DFT results

Cmcm HfGe2(021) on Pnma LaLuO3(100) by r2SCAN+rVV10 (remark: this method failed a lab check: work of separation) -> work of separation 1.23 J/m²
Bi3Se4(0001) [R-3m]/TaTe2(20-1) [C2/m] junction by r2SCAN+rVV10 -> work of separation 0.28 J/m², shortest distance across 3.47 Å, contact potential -0.42 eV
GaN(110) [F-43m]/AlP(110) [F-43m] junction by r2SCAN+rVV10 -> work of separation 2.01 J/m², shortest distance across 1.77 Å, interface dipole -0.32 eV
C2/c GdNbO4(110) on P42/mnm SnO2(100) by r2SCAN+rVV10 -> work of separation 1.39 J/m², shortest distance across 2.05 Å, interface dipole -2.07 eV